formula	case	functional	remark	ΔE_rxn (to adsorbed products) [eV]	energy change to the adsorbed product in its lowest-energy binding mode found [eV]
Mo(110) with 3.6 Cl per nm² on its terrace	etch step *MoO2 + *Cl → MoO2Cl(g) (the Mo is an adatom, and takes Cl from the terrace), 1.12 nm² cell	r²SCAN+rVV10	not checked against measurements	0.44	0.17